Simulation summary

Y impurity at the Σ5 (310)[001] symmetric tilt grain boundary in face-centered cubic Cu, replacing Cu at the most open boundary site, coverage of one solute atom per 0.81 nm² / r2SCAN meta-GGA (remark: this method missed its lab check) / segregation energy relative to a substitutional site in bulk Cu (negative = favorable segregation) -2.26 eV
NbAl3 (I4/mmm), He migration by the interstitial mechanism, in the fastest direction, within the (001) plane / PBEsol + harmonic transition-state theory on rescaled r2SCAN geometries and vibrations (remark: not checked against measurements; one hop wasn't confirmed by a DFT saddle, so a barrier may be higher; most of the impurity would be trapped at vacancies, so a measured diffusivity would be lower) / base-10 logarithm of the diffusivity D (m²/s) at 100 °C -17.7 / base-10 logarithm of the diffusivity D (m²/s) at 400 °C -12.3 / base-10 logarithm of the diffusivity D (m²/s) at 800 °C -9.8 / activation energy for diffusion from the Arrhenius slope at 400 °C 0.90 eV / log10 D0 (D0 in m²/s, T = 400 °C) -5.6
hydroxylated hexagonal La2O3(0001), with 10.0 OH per nm², surface O atom (bonded to 2 H and 2 La; donating 2 H bonds to O; 0.3 Å above the adsorbate-free surface's top heavy atom) beside reacted HCl (split into Cl (on La) and H (on O)), coverage 0.83 per nm² / r2SCAN ΔSCF on r2SCAN+rVV10 geometries (remark: its lab check passed, but had no case like this; one of several forms of this termination; the surface is metastable, as it has a lower form; other products may be lower; a little less sure, as it converged slowly) / O 1s binding energy (referenced to the vacuum level of the adsorbate-free surface, calibrated to one measured line) 536.17 eV
aqueous HF plus H3O⁺ etching step breaking the Si-O bond of Si(CH2Cl)(CH3)2-OSiH3 (silylated oxide or low-k film cluster model), explicit solvation by 3 extra waters, 1 molar etchant in preassociated form, direct channel, not via an adduct / ωB97M-V/SMD//B3LYP-D4 (remark: this method missed its lab check) / Gibbs free energy of activation ΔG‡ at 25 °C for the greatest climb from the reactants or any previously reached minimum 81.6 kJ mol⁻¹ / log10 of the Eyring rate constant per bond (s⁻¹) at 25 °C and 1 M preassociated etchant -1.5